Computed values

Q: What does PET-OMat-S (machine-learned potential) give for EuHg in Pm$\bar{3}$m (relaxed from Pnma)?
A: The total energy with respect to the CsCl structure type is 0.00 meV/atom.